DFT results

- CaY2O4 [Fd-3m]: DFT-PBEsol cell volume per atom 15.5 Å3/atom